Computed values

[LAK on r2SCAN geometries] amorphous gallium zinc oxide with an atomic Ga:Zn ratio of 1:5, O atom (bonded to 4 Zn; 3.26 Å from the defect) at interstitial H (charge -1; as H on metal; nearest metals Zn at 1.6 Å, Zn at 1.7 Å, Zn at 2.5 Å, Zn at 3.0 Å and Ga at 3.0 Å) (remark: such values missed their lab check; a learned potential made the glass; usually not the lowest form at this charge; includes a lasting rearrangement of the glass; the sign means little, as η is near 1): ¹⁷O quadrupole coupling C_Q (eQV_zz/h) = 1.91 MHz
[HSE06 + a hydrogenic model with r2SCAN's band mass] Al2SbAs (space group P-4m2), antimony-site carbon (C_Sb), an ordered alloy (remark: spin-orbit coupling matters here, and is left out; not checked against measurements): (0/-) level relative to the valence band maximum = 0.05 eV, (0/-) level's depth below the conduction band minimum = 1.29 eV
[rev-vdW-DF2] bilayer of HfSSe (S-Hf-Se from the bottom) in AbC CbA stacking, sites lettered from the bottom, anions in capitals (remark: not checked against measurements): ΔV (top vacuum − bottom vacuum) = -74.9 mV
[r2SCAN with semicore states] amorphous gallium zinc oxide with an atomic Ga:Zn ratio of 2:1, Ga atom (bonded to 5 O at 1.85 to 2.02 Å), defect-free, quenched sample 4 (remark: such values missed their lab check; a learned potential made the glass): NQCC C_Q for Ga-71 = 8.8 MHz